## SnSi3 (space group Fmm2), under biaxial strain of +1.5% in the (010) plane
PBEsol results
E_strain: 4.161 meV/atom
average of the two in-plane principal stresses (tension taken as positive): 1.820 GPa

## Ga4Te2SeS (space group P3m1)
PBEsol+D3 results
effective mass of electrons: 0.14 m_0

## TiSi2O6 (space group C222)
PBE results
cell volume per atom: 16.0 A^3/atom

## HgMgSe2 (space group P63mc)
PBE+D3(BJ) results
cell volume per atom: 27.6 A^3/atom

## ScInN2 (space group I41/amd)
SevenNet-0+D3(BJ) (machine-learned potential) results
formation energy per atom: -1.00 eV atom⁻¹

## YCuTe2 (space group P3m1), under biaxial strain of +2.4% in the (10-10) plane
PBEsol results
E_strain: 8.960 meV/atom
average of the two in-plane principal stresses (tension taken as positive): 2.181 GPa

## rock-salt SnSb
LDA results
formation energy per atom: 0.01 eV atom⁻¹

## Si11GeN16 (space group P1), +2% uniaxial strain along [001]
GFN1-xTB (tight binding) results
E_strain: 3.312 meV/atom
uniaxial stress (tension positive): 4.636 GPa

## Ba2SnTiO6 (space group P4mm)
MACE-MPA-0 (machine-learned potential) results
energy per atom referenced to the Pmm2 structure: -9.74 meV/atom

## MnNb2O6 (space group P42/mnm)
r2SCAN results
remark: doubtful: it includes the strain energy of another functional's geometry
formation energy per atom: -2.63 eV atom⁻¹

## Sc3La (space group Fm-3m)
PBEsol+SOC results
electronic DOS in a window of about ±0.2 eV centered on the Fermi energy: 1.677 states/eV per atom
Fermi velocity averaged over the Fermi surface: 2.281 10⁵ m/s

## W2MoReS8 (space group P3m1)
r²SCAN+rVV10 results
electronic DOS in a window of about ±0.4 eV centered on the Fermi energy: 0.275 states/eV per atom